Computed values

atomic O adsorbed on Ru(10-15) precovered with 1.8 acac per nm², 1.69 nm² cell, acac: acetylacetonate
functional: RPBE//rev-vdW-DF2
remark: the same calculation in rev-vdW-DF2 missed its lab check on clean surfaces; the clean surface's cell may differ in width
change in adsorption energy from the clean surface (positive if weaker): -0.17 eV

MoCl5 adsorbed on CH3-precovered Mo(321) with 7.2 CH3 per nm², supercell area of 1.11 nm²
functional: r2SCAN+rVV10//rev-vdW-DF2
remark: the same calculation in rev-vdW-DF2 missed its lab check on clean surfaces; the layer rearranges into a higher form than its reference, and a lower one may exist; an adsorbed state may be short-lived; it may split as it lands; the search may have missed a lower arrangement of the layer
change in adsorption energy from the clean surface (positive if weaker): 4.48 eV

atomic H adsorbed on Ir(211) precovered with 1.6 hfac per nm², 1.82 nm² cell, hfac: hexafluoroacetylacetonate
functional: rev-vdW-DF2
remark: this method missed its lab check on clean surfaces; the clean surface's cell may differ in width
change in adsorption energy from the clean surface (positive if weaker): 0.04 eV